Simulation summary

SrIn5 (Cmmm), (100) surface, 9.4 Å film / WC / DOS near EF (about ±0.2 eV): 0.587 states/eV per atom
ordered In0.375Ga0.5Al0.125As (Pm) / DFT (LDA) (remark: doubtful: it includes the strain energy of another functional's geometry) / E_f: -0.26 eV atom⁻¹
Ag2AlF5 (Immm), (100) surface, 9.2 Å film / DFT-r2SCAN / surface energy per unit area: 0.64 J/m²
InGeTe (R-3m) / r2SCAN+rVV10 (remark: doubtful: it includes the strain energy of another functional's geometry) / E_f: -0.25 eV atom⁻¹
V5S4 (I4/m), Ru substituting for V (7-fold site), 10% Ru / DFT-PBEsol / DOS near EF (about ±0.4 eV): 0.632 states/eV per atom
Mg3S2Se (Immm) / DFT-r2SCAN / lattice parameter a: 3.740 Å / cell parameter along the b axis: 5.301 Å / unit-cell parameter c: 11.23 Å
Hf2Ge (101) surface (I4/mcm), 4.1 Å film / DFT-HSE06 / electron work function: 3.71 eV
RhKCs2F6 (Fm-3m) / SevenNet-l3i5 (machine-learned potential) / E_f: -2.44 eV atom⁻¹
CuPtSb (Cmce), (001) surface, 6.4 Å film / HISS / DOS near EF (about ±0.2 eV): 0.368 states/eV per atom
CrCa2N3 (P-1), point defect Sc_Ca (site 1 of 2), 1 in 12 / DFT (LDA) / calculated gap between the highest occupied and lowest unoccupied levels: 0.000 eV
Zn2Ca3Sr4 (010) surface (C2/m), 6.3 Å film / HSEsol (remark: doubtful: it includes the strain energy of another functional's geometry) / surface energy per unit area: 0.49 J/m²
TiScN (010) surface (Pnma), 9.4 Å film / DFT (LDA) (remark: doubtful: it includes the strain energy of another functional's geometry) / surface energy per unit area: 2.29 J/m²
Ba4Au2AsP (P2/m), neutral As vacancy, 32-atom cell, from the pure elements / DFT-PBEsol / E_f: 2.02 eV
germylpotassium (KGeH3) (P21/m) / DFT-r2SCAN / volume: 16.8 Å^3/atom
PtHf6Te2 (10-10) surface (P-62m), 19.8 Å film / rMS-RPBEl / electron work function: 3.67 eV
CsHSe (R3m), neutral H interstitial, 36-atom cell / DFT-r2SCAN (remark: doubtful: two programs disagree under PBEsol) / largest local spin magnetic moment μ_spin: 0.586 Bohr magnetons
hP12-tungsten diboride (P63/mmc), vanadium substitutional on W, 1 in 16 / DFT-r2SCAN / substitutional energy: -1.38 eV
ScHf2Zr4 (R-3m) / PET-OMAD-S (machine-learned potential) / wavenumber of the lowest-lying optical phonon at the Brillouin zone centre (negative if imaginary): 29.59 cm-1
ZrBi2CaO6 (R3), point defect V_O^0 (4-fold site), 30-atom cell / DFT-PBEsol / calculated largest spacing between adjacent energy levels near the Fermi level: 1.155 eV / calculated gap between the highest occupied and lowest unoccupied levels: 1.155 eV
MgRh2NiC (P4/mmm), Ag substituting for Rh, 1 in 12 / HSE03 / DOS near EF (about ±0.4 eV): 0.281 states/eV per atom
Pd2Sr2Ba (100) surface (Cmc21), 6.7 Å film / DFT (LDA) / electron work function: 1.73 eV
NiCu2Al (R3m) / N12 (remark: doubtful: it includes the strain energy of another functional's geometry) / E_f: -0.11 eV atom⁻¹
SnPbCd2K4 (Amm2) / DFT-PBEsol / volume: 36.9 Å^3/atom
Al3Co5ZnSi6 (C2/m), middle pair / DFT-r2SCAN (remark: doubtful) / binding energy Eb of the defect pair (negative for attraction): 0.507 eV
Ga2Nb5Sb (I4/mcm), point defect V_Nb^0 (4-fold site), 32-atom cell, from the pure elements / DFT-r2SCAN / E_f: 3.00 eV
PtCo4Ir2 (Imm2) / OFR2 / magnetization M: 0.77 Bohr magnetons per atom
SnCu3, (111)-cut slab, about 9 Å thick, with In for the outermost Sn / DFT-HSE06 / calculated band-gap energy: 0.00 eV
Al8Cu4La (Immm), point defect La_Al^0 (site 2 of 4), 26-atom cell, from the pure elements / PET-OMat-S (machine-learned potential) / E_f: 1.72 eV
BaSrPt4GeSb3 (I212121) / DFT-PBEsol (remark: doubtful: the cell and its end members may not have kept one structure) / Ba2Pt4GeSb3–Sr2Pt4GeSb3 mixing energy (P-4m2 endmembers as reference): -0.196 meV per atom
InTi8 (I4/mmm) / N12 / DOS near EF (about ±0.2 eV): 1.341 states/eV per atom
NbAgIn2 (P4/mmm), Mg substituting for Ag, 1 in 8 / N12 / DOS near EF (about ±0.4 eV): 0.473 states/eV per atom
AlFe2W (110) surface (P4/mmm), 8.1 Å film / SevenNet-0 (machine-learned potential) / surface energy per unit area: 2.03 J/m²